Crystal; Symmetry; System; Functional; Remark; Surface energy [J/m²]; experimental value
α-tantalum metal; -; (110) slab, 4.7 Å film; PBEsol; doubtful: it includes the strain energy of another functional's geometry; 2.61; Ta (Im-3m): mean surface energy = 2.5 J/m² (at the melting point)
CoPtNi; Imm2; (010) slab, 3.6 Å film; PBEsol; -; 2.56; -